## Zn$_2$Cu$_7$ (P-62m), neutral antisite Zn on the Cu sublattice (13-fold site), simulation box of 27 atoms
HSE06 hybrid DFT results
density of states within about 0.4 eV of the Fermi level: 0.225 states/eV per atom

## Al$_2$Ni$_2$Ru$_3$Ti$_3$ (010) surface (Amm2), d$_{slab}$ = 6.2 Å
HSE06 hybrid DFT results
remark: doubtful: it includes the strain energy of another functional's geometry
surface energy: 2.4 J/m2

## ZnRh$_2$Y$_2$ (010) surface (C2/c), d$_{slab}$ = 10.6 Å
HSEsol results
density of states within about 0.2 eV of the Fermi level: 0.452 states/eV per atom

## BiSn$_3$Cu$_4$ (Pmm2), Sb dopant on a Bi site, 1 out of 4
r2SCAN+SOC results
density of states within about 0.4 eV of the Fermi level: 0.348 states/eV per atom